First-principles data

Crystal & Space group & System & Functional & Remark & Initial-state shift in Hf 4f core-electron binding energy (ΔCEBE) from its perfect-crystal value, for a single atom 2.4 Å from the defect center [eV] & Initial-state shift in Hf 4f core-electron binding energy (ΔCEBE) from its perfect-crystal value, for a single atom 2.6 Å from the defect center [eV] & Initial-state shift in Hf 4f core-electron binding energy (ΔCEBE) from its perfect-crystal value, for a single atom 3.4 Å from the defect center [eV] \\
\hline
monoclinic HfO2 & P21/c & Ba on Hf's site next to C on O's site, charge +2, on the O site with 3 Hf at 2.04 to 2.14 Å & r²SCAN & such values missed their lab check, which had only other elements; the frozen core may make Hf's shifts 10 to 20% too large & 0.49 & 0.45 & 0.66 \\